Calculated properties

compound, case, method, remark, shortest bond length Si-Ge [Å], longest bond length Si-Ge [Å], bond length Si-Cl (to the adsorbate) [Å]
p(2×2) asymmetric-dimer phase of clean Si0.5Ge0.5(100), "surface Si atom (bonded to 3 Ge, and to Cl of the adsorbate; 0.5 Å below the adsorbate-free surface's top heavy atom) beside reacted SiCl4 (split into Cl3Si (on Ge) and Cl (on Si)), coverage 0.82 per nm²", r2SCAN+rVV10, one random arrangement of the alloy; other products may be lower, 2.39, 2.45, 2.08